Crystal & Case & Theory & Remark & Result \\
\hline
amorphous 2:3:1 indium-gallium-zinc oxide & O atom (neighbours Ga at 1.82 Å (which has 4 O), Ga at 1.87 Å (4 O), Ga at 2.00 Å (4 O); 2.47 Å from the defect) at an O vacancy holding one H (charge -1; as H on metal; the missing O was bonded to 1 In, 2 Ga and 1 Zn; nearest metals In at 1.6 Å, Ga at 2.0 Å, Ga at 2.1 Å, Zn at 2.7 Å and Ga at 3.5 Å) & LAK ΔSCF on r2SCAN geometries & not checked against measurements; a learned potential made the glass; it may ionize in a larger cell; metals trap two of the electrons, and in HSE06 such forms are almost never as stable as charge +1; without the cell's charged background, about 0.2 eV higher per unit of positive charge & O 1s chemical shift in binding energy, referenced to the average of all O sites in the defect-free film 0.36 eV \\
amorphous InGaZn4O7 with an amorphous Al2O3 overlayer & O atom (bonded to 1 Ga at 1.84 Å, 2 Zn at 1.95 to 2.05 Å and 1 In at 2.21 Å; 3.0 Å from the defect's centre; 4.1 Å into the amorphous InGaZn4O7 from the interface) at C on O's site with added H (charge 0; spin moment 1 μB; 1.4 Å into the amorphous InGaZn4O7 from the interface) in a stack & HSE06 ΔSCF & atoms' shifts narrowly missed their lab check; one small model of the interface; the mean of any spin-split line; includes a wider rearrangement of the stack; atoms move off their sites & change in the same atom's O 1s binding energy on introducing the defect 0.63 eV \\
amorphous HfO2 between Ti3AlC(001) electrodes & added O atom (bonded to 1 Al at 1.84 Å and 4 Ti at 2.03 to 2.08 Å; 4.0 Å into the electrode from the electrode's outer plane) at interstitial O (4.0 Å into the electrode from the electrode's outer plane) in a stack & PBEsol ΔSCF on r2SCAN geometries & atoms' shifts narrowly missed their lab check; one small model of the interface; the stack's own moments are left out; the shift's zero is unsure by a few tenths of an eV; includes this model's interface dipole & shift in the oxygen 1s core-electron binding energy from its mean between 3 and 5.5 Å from the metal in defect-free amorphous HfO2 0.33 eV; O 1s binding-energy shift excluding final-state screening, referenced to the average 3 to 5.5 Å from the metal in amorphous HfO2 without the defect 0.80 eV; O 1s core-level shift due to final-state effects, taking as reference the mean line 3 to 5.5 Å from the metal in the defect-free amorphous HfO2 layer -0.47 eV \\
amorphous Al2O3 with an amorphous ZrO2 overlayer & O atom (bonded to 4 Zr at 2.19 to 2.36 Å; 4.5 Å from the defect's centre; 5.4 Å into the amorphous ZrO2 from the other interface) at an O vacancy (charge +2; 5.6 Å into the amorphous ZrO2 from the interface) in a stack & HSE06 ΔSCF & atoms' shifts narrowly missed their lab check; one small model of the interface; includes a wider rearrangement of the stack & change in the same atom's O 1s binding energy on introducing the defect 0.32 eV \\
amorphous 3:2:1 indium-gallium-zinc oxide & O atom (neighbours Ga at 1.93 Å (which has 4 O), In at 2.17 Å (5 O), In at 2.19 Å (5 O), In at 2.20 Å (5 O); 3.79 Å from the defect) at an O vacancy holding one H (charge +1; as H on metal; the missing O was bonded to 3 In; nearest metals In at 2.0 Å, In at 2.5 Å, In at 3.2 Å, In at 3.3 Å and Ga at 3.5 Å) & HSE06 ΔSCF on r2SCAN geometries & not checked against measurements; a learned potential made the glass; without the cell's charged background, about 0.2 eV higher per unit of positive charge & O 1s chemical shift in binding energy, referenced to the average of all O sites in the defect-free film 0.66 eV \\
non-crystalline In-Ga oxide of metal composition In:Ga = 3:1 & O atom (of a hydroxyl; neighbours In at 2.23 Å (which has 6 O), In at 2.24 Å (5 O), In at 2.35 Å (6 O); H at 1.027 Å; 1.03 Å from the defect) at interstitial H (charge -1; as a hydroxyl; nearest metals In at 2.3 Å, In at 2.4 Å, In at 2.7 Å, In at 2.9 Å and In at 2.9 Å) & LAK ΔSCF on r2SCAN geometries & a learned potential made the glass; metals trap two of the electrons, and in HSE06 such forms are almost never as stable as charge +1; without the cell's charged background, about 0.2 eV higher per unit of positive charge & O 1s chemical shift in binding energy, referenced to the average of all O sites in the defect-free film 0.73 eV \\
m-HfO2(001) on a-SiO2 & O atom (bonded to 2 Si at 1.64 to 1.66 Å and 1 Hf at 2.64 Å; 3.7 Å from the defect's centre; 1.1 Å into the amorphous SiO2 from the interface) at an O vacancy with added 2 H (charge 0; 0.3 Å into the amorphous SiO2 from the interface) in a stack & PBEsol ΔSCF on HSE06 geometries & atoms' shifts narrowly missed their lab check; one small model of the interface; atoms move off their sites & change in the same atom's O 1s binding energy on introducing the defect 1.78 eV; O 1s binding-energy shift excluding final-state screening, vs. the same atom with no defect 1.38 eV; final-state relaxation contribution to the O 1s BE shift vs. the same atom with no defect 0.40 eV \\
amorphous 1:4:1 indium-gallium-zinc oxide & O atom (of a hydroxyl; neighbours Ga at 2.08 Å (which has 5 O), In at 2.18 Å (5 O), In at 2.38 Å (6 O); H at 0.989 Å; 0.99 Å from the defect) at interstitial H (charge +1; as a hydroxyl; nearest metals Ga at 2.4 Å, Zn at 2.5 Å, In at 2.6 Å, In at 2.8 Å and Zn at 3.4 Å) & HSE06 ΔSCF on r2SCAN geometries & a learned potential made the glass; without the cell's charged background, about 0.2 eV higher per unit of positive charge & O 1s chemical shift in binding energy, referenced to the average of all O sites in the defect-free film 1.64 eV \\
amorphous InGaZnO4 with an amorphous SiO2 overlayer & O atom (bonded to 1 H at 0.97 Å, 1 Zn at 2.12 Å and 2 In at 2.16 to 2.26 Å; bonded to the added H; 2.1 Å into the amorphous InGaZnO4 from the interface) at a Ga vacancy with added 2 H (charge +1; 2.1 Å into the amorphous InGaZnO4 from the interface) in a stack & PBEsol ΔSCF on HSE06 geometries & atoms' shifts narrowly missed their lab check; one small model of the interface; includes a wider rearrangement of the stack; an unsure alignment; atoms move off their sites & O 1s core-electron binding energy shift (ΔCEBE), zeroed at the interior average of the amorphous InGaZnO4 film without the defect 1.53 eV; initial-state contribution to the O 1s core-level shift relative to the mean line position inside defect-free amorphous InGaZnO4 0.79 eV; final-state contribution to the O 1s core-level shift relative to the mean line inside defect-free amorphous InGaZnO4 0.74 eV \\
Si(110)/SiO2/HfO2 stack & O atom (bonded to 1 Si at 1.64 Å and 2 Hf at 2.14 to 2.20 Å; 2.4 Å from the defect's centre; 0.6 Å into the amorphous SiO2 from the SiO2/HfO2 interface nearest the channel's upper face) at an O vacancy (charge 0; 1.5 Å into the amorphous HfO2 from the SiO2/HfO2 interface nearest the channel's upper face) in a stack & HSE06 ΔSCF & atoms' shifts narrowly missed their lab check; one small model of the interface & change in the same atom's O 1s binding energy on introducing the defect 0.30 eV \\
amorphous In3GaZn2O8 with an amorphous HfO2 overlayer & O atom (bonded to 2 Hf at 1.94 to 1.97 Å with an angle of 118°; 2.9 Å from the defect's centre; 6.2 Å into the amorphous HfO2 from the interface) at an O vacancy (charge 0; 5.5 Å into the amorphous HfO2 from the interface) in a stack & HSE06 ΔSCF & atoms' shifts narrowly missed their lab check; one small model of the interface & O 1s core-electron binding energy shift (ΔCEBE), zeroed at the interior average of the amorphous HfO2 film without the defect -0.82 eV \\
monoclinic HfO2 & substitutional barium impurity at the hafnium site complexed with a substitutional nitrogen impurity at the oxygen site (BaHf–NO), charge +3, on the O site with 3 Hf at 2.04 to 2.14 Å, atom: O with 1 N at 1.26 Å, 2 Hf at 2.21 to 2.66 Å and 1 Ba at 2.50 Å, 1.3 Å from the defect & HSE06 ΔSCF on r2SCAN geometries & such values missed their lab check & O 1s core-level shift relative to the same site in the perfect crystal 4.95 eV; O 1s XPS chemical shift vs. the mean of all oxygen sites in the defect-free crystal 4.69 eV \\
amorphous Al2O3 with an amorphous HfO2 overlayer & O atom (bonded to 3 Al at 1.77 to 1.84 Å; 3.4 Å from the defect's centre; 4.7 Å into the amorphous Al2O3 from the other interface) at an O vacancy (charge +2; 5.1 Å into the amorphous Al2O3 from the interface) in a stack & PBEsol ΔSCF on HSE06 geometries & atoms' shifts narrowly missed their lab check; one small model of the interface; includes a wider rearrangement of the stack & change in the same atom's O 1s binding energy on introducing the defect 1.64 eV; O 1s binding-energy shift excluding final-state screening, vs. the same atom with no defect 1.39 eV; final-state relaxation contribution to the O 1s BE shift vs. the same atom with no defect 0.25 eV \\
OZn & substitutional copper impurity at the zinc site complexed with lithium in an interstitial position (Cu_Zn–Li_i), charge 0, atom: O with 1 Cu at 1.85 Å, 3 Zn at 1.99 to 2.02 Å and 1 Li at 2.17 Å, 1.8 Å from the defect & r2SCAN ΔSCF & such values missed their lab check & O 1s core-level shift relative to the perfect crystal 0.30 eV; initial-state O 1s binding-energy shift with respect to the pristine crystal 0.33 eV; final-state relaxation contribution to the O 1s BE shift from the perfect-lattice value -0.03 eV \\
clean silicon (111) surface with its 2×2 adatom–rest-atom reconstruction & O atom (in CO; bonded to C) of reacted CO (inserted into a surface Si-Si bond), coverage 0.65 × 10¹⁴ cm⁻² & r2SCAN ΔSCF on r2SCAN+rVV10 geometries & not checked against measurements; the real surface's full reconstruction is left out; other products may be lower; less sure, as electrons probably drifted into a level that the hole pulls down & O 1s binding energy minus that of O bonded to C in gaseous CO -6.79 eV; O 1s BE shift due to final-state effects, referenced to O bound to C in CO vapor -4.94 eV \\
amorphous InGaZnO4 with an amorphous Al2O3 overlayer & O atom (bonded to 1 Al at 1.76 Å, 1 Ga at 1.81 Å and 1 Zn at 2.04 Å; 4.7 Å from the defect's centre; 0.1 Å into the amorphous InGaZnO4 from the interface) at an O vacancy (charge 0; 0.2 Å into the amorphous InGaZnO4 from the interface) in a stack & r2SCAN ΔSCF on HSE06 geometries & atoms' shifts narrowly missed their lab check; one small model of the interface & change in the same atom's O 1s binding energy on introducing the defect -0.05 eV \\
β-Si3N4(0001) with 6.0 NH2 and 6.0 NH per nm² & O atom (in a molecule with no bond to the surface; bonded to C; accepting an H bond from N, accepting an H bond from O) of intact adsorbed 2,2,6,6-tetramethyl-3,5-heptanedione (enol), coverage 0.67 per nm² & HSE06 ΔSCF on r2SCAN+rVV10 geometries & not checked against measurements; less sure, as electrons probably drifted into a level that the hole pulls down & core-level O 1s binding-energy shift (relative to O bonded to C in gaseous Hthd) -0.64 eV \\
non-crystalline In-Zn oxide of metal composition In:Zn = 5:1 & O atom (of a hydroxyl; neighbours Zn at 2.06 Å (which has 4 O), In at 2.21 Å (5 O), In at 2.46 Å (6 O); H at 0.972 Å; 0.97 Å from the defect) at an O vacancy holding two H (charge +2; as one H on metal and a hydroxyl; the missing O was bonded to 3 In; nearest metals In at 2.0 Å, In at 2.1 Å, In at 2.3 Å, Zn at 3.4 Å and In at 3.6 Å) & r2SCAN ΔSCF & a learned potential made the glass; without the cell's charged background, about 0.2 eV higher per unit of positive charge & O 1s chemical shift in binding energy, referenced to the average of all O sites in the defect-free film 1.84 eV \\
amorphous 1:3:6 indium-gallium-zinc oxide & O atom (neighbours Ga at 1.92 Å (which has 4 O), Ga at 2.00 Å (4 O), Zn at 2.06 Å (4 O), Zn at 2.26 Å (4 O); 2.39 Å from the defect) at an O vacancy (charge +2; the missing O was bonded to 1 Ga and 3 Zn; nearest metals Ga at 2.0 Å, Zn at 2.1 Å, Zn at 2.7 Å, Zn at 2.8 Å and Ga at 3.4 Å) & r2SCAN ΔSCF & not checked against measurements; a learned potential made the glass; without the cell's charged background, about 0.2 eV higher per unit of positive charge & O 1s chemical shift in binding energy, referenced to the average of all O sites in the defect-free film 1.12 eV \\
pristine hexagonal La2O3(0001) & surface O atom (bonded to 3 La, and to Si of the adsorbate; 0.7 Å above the adsorbate-free surface's top heavy atom; one of 2 alike) beside reacted Si2Cl6 (split into Cl4Si2 (on La and O) and 2 × Cl (on La)), coverage 0.83 × 10¹⁴ cm⁻² & HSE06 ΔSCF on r2SCAN+rVV10 geometries & its lab check passed, but had no case like this; the substrate's O line converged slowly; other products may be lower; a little less sure, as it converged slowly & O 1s core-level shift with respect to the substrate line 2.29 eV \\
amorphous In-Zn oxide (In:Zn = 1:2) & O atom (of a hydroxyl; neighbours Zn at 1.88 Å (which has 4 O), In at 2.13 Å (5 O); H at 1.016 Å; 1.02 Å from the defect) at interstitial H (charge +1; as a hydroxyl; nearest metals Zn at 2.3 Å, In at 2.7 Å, Zn at 2.8 Å, In at 2.9 Å and Zn at 3.0 Å) & r2SCAN ΔSCF & a learned potential made the glass; includes a lasting rearrangement of the glass; without the cell's charged background, about 0.2 eV higher per unit of positive charge & O 1s chemical shift in binding energy, referenced to the average of all O sites in the defect-free film 0.96 eV \\
orthorhombic Hf0.5Zr0.5O2(100) film on an amorphous SiO2 substrate & O atom (bonded to 1 Si at 1.60 Å and 1 Hf at 2.03 Å with an angle of 100°; 4.4 Å from the defect's centre; 0.7 Å into the amorphous SiO2 from the interface) at an O vacancy (charge 0; 0.6 Å into the amorphous SiO2 from the interface) in a stack & r2SCAN ΔSCF on HSE06 geometries & atoms' shifts narrowly missed their lab check; one small model of the interface; the alloy is an ordered stand-in; includes a wider rearrangement of the stack; includes this model's interface dipole & O 1s binding-energy shift relative to the defect-free orthorhombic Hf0.5Zr0.5O2 mean line -0.26 eV \\
0.5 ML O(3-fold hollow)/W(110)-(2×1) & O atom (in CH3O; bonded to C, and to 3 W of the surface) of the adsorbed product of the step MeOH → OMe* + H* (MeOH dissociates at a bond to H), coverage 0.88 × 10¹⁴ cm⁻² & RPBE ΔSCF on r2SCAN+rVV10 geometries & not checked against measurements; the product may have lower forms & core-level O 1s binding-energy shift (relative to O bonded to H and C in gaseous MeOH, after adding the adsorbate-free surface's work function) -1.89 eV \\
amorphous 3:1:1 indium-gallium-zinc oxide & O atom (of a hydroxyl; neighbours Zn at 1.98 Å (which has 4 O), In at 2.10 Å (5 O); H at 0.973 Å; 0.97 Å from the defect) at interstitial H (charge +1; as a hydroxyl; nearest metals Zn at 2.4 Å, In at 2.6 Å, In at 2.7 Å, In at 2.8 Å and In at 3.4 Å) & LAK ΔSCF on r2SCAN geometries & a learned potential made the glass; without the cell's charged background, about 0.2 eV higher per unit of positive charge & O 1s chemical shift in binding energy, referenced to the average of all O sites in the defect-free film 1.70 eV \\